Computed values

CoGaGe (Pnma) by PBEsol => DOS within ~0.4 eV of E_F 0.593 states/eV per atom